Relaxed structures from a DFT study of these cases:
- a 2-atom Bi cluster on bare InP(110)
- a single Bi adatom on bare InP(110)
- a 3-atom Bi cluster on bare InP(110)
- a 4-atom Bi cluster on bare InP(110)
- a 5-atom Bi cluster on bare InP(110)
- a 6-atom Bi cluster on bare InP(110)

They can include metastable forms and reference structures, such as a clean host or a free molecule. Learned potentials proposed many of the starting structures, and made any amorphous part.

A slab (Bi6In30P30), relaxed in PBEsol with the first 24 atoms held:
66
Lattice="12.4857 0 0 0 11.7716 0 0 0 27.3" pbc="T T F"
P 2.081 1.657 2.001
P 6.243 1.657 2.001
P 10.405 1.657 2.001
P 2.081 7.543 2.001
P 6.243 7.543 2.001
P 10.405 7.543 2.001
In 0 0.414 2.651
In 4.162 0.414 2.651
In 8.324 0.414 2.651
In 0 6.3 2.651
In 4.162 6.3 2.651
In 8.324 6.3 2.651
In 2.081 2.927 4.232
In 6.243 2.927 4.232
In 10.405 2.927 4.232
In 2.081 8.813 4.232
In 6.243 8.813 4.232
In 10.405 8.813 4.232
P 0 4.406 4.312
P 4.162 4.406 4.312
P 8.324 4.406 4.312
P 0 10.292 4.312
P 4.162 10.292 4.312
P 8.324 10.292 4.312
P 2.073 1.468 6.341
P 6.269 1.45 6.329
In 4.171 5.964 6.347
In 4.162 0.001 6.392
P 10.412 1.489 6.388
In 8.336 5.885 6.402
In 12.442 5.908 6.381
P 2.049 7.379 6.366
P 6.277 7.403 6.38
P 10.38 7.429 6.415
In 8.354 11.741 6.419
In 12.48 11.744 6.432
In 6.198 2.981 8.341
In 2.127 2.966 8.392
P 12.474 4.367 8.426
P 4.163 4.46 8.355
P 4.176 10.242 8.407
P 8.333 4.405 8.493
In 2.102 8.79 8.501
P 0.025 10.3 8.528
In 10.403 2.867 8.553
In 6.223 8.752 8.567
In 10.409 8.871 8.568
P 8.275 10.344 8.57
In 12.422 6.217 10.111
In 8.35 6.337 10.142
In 8.338 0.522 10.229
P 2.056 1.409 10.385
P 6.003 1.598 10.492
In 4.512 5.689 10.549
P 2.259 7.154 10.531
In 4.07 11.633 10.511
In 12.368 0.03 10.61
P 10.427 1.71 10.827
P 6.254 7.54 10.808
P 10.45 7.568 10.808
Bi 5.283 3.384 12.35
Bi 2.309 2.74 12.585
Bi 2.162 8.286 12.919
Bi 4.45 10.242 12.985
Bi 0.05 10.423 13.154
Bi 2.365 0.245 14.325

A slab (Bi6In30P30), relaxed in rev-vdW-DF2 with the first 24 atoms held:
66
Lattice="12.4857 0 0 0 11.7716 0 0 0 27.3" pbc="T T F"
P 2.081 1.657 2.001
P 6.243 1.657 2.001
P 10.405 1.657 2.001
P 2.081 7.543 2.001
P 6.243 7.543 2.001
P 10.405 7.543 2.001
In 0 0.414 2.651
In 4.162 0.414 2.651
In 8.324 0.414 2.651
In 0 6.3 2.651
In 4.162 6.3 2.651
In 8.324 6.3 2.651
In 2.081 2.927 4.232
In 6.243 2.927 4.232
In 10.405 2.927 4.232
In 2.081 8.813 4.232
In 6.243 8.813 4.232
In 10.405 8.813 4.232
P 0 4.406 4.312
P 4.162 4.406 4.312
P 8.324 4.406 4.312
P 0 10.292 4.312
P 4.162 10.292 4.312
P 8.324 10.292 4.312
P 2.073 1.471 6.374
P 6.269 1.453 6.362
P 10.41 1.491 6.423
In 8.337 5.871 6.441
In 12.442 5.895 6.419
In 4.172 5.951 6.387
P 2.049 7.385 6.402
P 6.278 7.41 6.415
P 10.381 7.434 6.45
In 4.161 11.756 6.432
In 8.355 11.724 6.461
In 12.479 11.728 6.472
In 6.194 2.961 8.412
P 4.164 4.468 8.436
In 2.13 2.946 8.462
P 12.472 4.36 8.488
P 4.174 10.242 8.482
In 10.4 2.841 8.629
P 8.333 4.404 8.56
In 6.225 8.732 8.642
In 2.098 8.77 8.577
In 10.412 8.844 8.648
P 0.023 10.302 8.605
P 8.28 10.341 8.643
In 12.416 6.17 10.246
In 8.352 6.31 10.275
In 8.342 0.494 10.373
P 2.048 1.406 10.495
P 5.993 1.587 10.596
P 2.259 7.142 10.646
In 4.059 11.598 10.634
In 12.357 0.002 10.74
In 4.524 5.679 10.668
P 6.258 7.561 10.928
P 10.455 7.571 10.942
P 10.43 1.733 10.955
Bi 5.3 3.38 12.494
Bi 2.273 2.776 12.703
Bi 2.145 8.249 13.072
Bi 4.436 10.253 13.159
Bi 12.482 10.399 13.316
Bi 2.315 0.276 14.497
